- Ta(NH2)I4*-to-Ta(HI)(NH)I3* step on an ε-TaN(10-11) slab terminated by N atoms: harmonic transition-state theory on optB88-vdW//rev-vdW-DF2 (remark: the same calculation in rev-vdW-DF2 missed its lab check on barriers; the barrier may be far too high, as the path may not begin at the reactant's lowest pose; only an estimate, as no saddle converged; a reactant or product has no intact minimum) log10 of the forward rate coefficient in s⁻¹ at 200 °C -18.2, log10 of the forward rate coefficient in s⁻¹ at 300 °C -12.5, log10 of the forward rate coefficient in s⁻¹ at 400 °C -8.5
- the reaction CH3NH* → CH3* + NH* on Si-terminated CoSi2(111): harmonic transition-state theory on optB88-vdW//rev-vdW-DF2 (remark: the same calculation in rev-vdW-DF2 missed its lab check on barriers) log10 of the forward rate coefficient in s⁻¹ at 200 °C -10.4, log10 of the forward rate coefficient in s⁻¹ at 300 °C -6.1, log10 of the forward rate coefficient in s⁻¹ at 400 °C -3.1, log10(k_rev/s⁻¹) at 300 °C, per site at unit coverages -4.4
- MoO(NH)(OH)Cl* → Mo(NH)(OH)Cl* + O* on the Mo/N-terminated β-Mo2N(001) surface: harmonic transition-state theory on r2SCAN+rVV10//rev-vdW-DF2 (remark: the same calculation in rev-vdW-DF2 missed its lab check on barriers; the program warned about an electronic state) log10 of the forward rate coefficient in s⁻¹ at 200 °C -4.0, log10 of the forward rate coefficient in s⁻¹ at 300 °C -0.9, log10 of the forward rate coefficient in s⁻¹ at 400 °C 1.3, log10(k_rev/s⁻¹) at 300 °C, per site at unit coverages 6.7
- AlH3I(ads) + TiI3(ads) → TiHI3(ads) + AlH2I(ads) on Al-terminated γ-TiAl(110): harmonic transition-state theory on optB88-vdW//rev-vdW-DF2 (remark: the same calculation in rev-vdW-DF2 missed its lab check on barriers; a bond is so stretched that an adsorbate may be little more than its pieces; the saddle is only one stage's, and another may be higher; DFT didn't follow the whole path) log10 of the site-normalized forward rate constant in s⁻¹ at unit coverages, 200 °C 10.7, log10 of the site-normalized forward rate constant in s⁻¹ at unit coverages, 300 °C 11.1, log10 of the site-normalized forward rate constant in s⁻¹ at unit coverages, 400 °C 11.4, log10(k_rev/s⁻¹) at 300 °C, per site at unit coverages 10.0